Al<sub>2</sub>B<sub>5</sub> (C2/m, No. 12) by DFT-r2SCAN -> energy of formation 0.0 eV per atom
InSbTe<sub>2</sub> (R-3m, No. 166) by r2SCAN+rVV10 -> energy of formation -0.2 eV per atom
gadolinium diboride (P6/mmm, No. 191) by DFT-r2SCAN -> energy of formation -0.5 eV per atom
AgGeAsSe<sub>3</sub> (Cc, No. 9) by DFT-r2SCAN -> energy of formation -0.2 eV per atom